First-principles data

compound; space group; case; theory; remark; result
ZnHgFeCr; P4mm; 8 GPa; PBE; not the ground state; net magnetic moment 1.40 μB per atom
V3WSeTe7; Pm; biaxially strained by +0.5% in the (001) plane; rev-vdW-DF2; -; "density of states within about 0.4 eV of the Fermi level 0.662 states/eV per atom; energy relative to the unstrained cell 0.431 meV/atom; mean in-plane stress, positive in tension 0.601 GPa"
Mn2Nb Laves phase; -; FM; r²SCAN; -; "density of states within about 0.4 eV of the Fermi level 0.854 states/eV per atom; spin polarisation near the Fermi level 32.83 %; largest spin moment on one atom 2.201 μB"
cuprite-type silver oxide; Pn-3m; -; LDA; doubtful; "elastic constant C11 97.19 GPa; elastic constant C12 96.62 GPa"
InAgNi; P63/mmc; -; PBE; -; formation energy 0.14 eV per atom
LiNa2S3; Amm2; -; PBE; -; calculated band gap 0.58 eV
Al4Se3S; P3m1; +2.4% biaxial (0001) strain at constant perpendicular cell length; r2SCAN+D3(BJ); -; mean electron effective mass 0.48 electron masses
Sb2NAs; P-4m2; -; HSEsol; -; calculated band gap 0.00 eV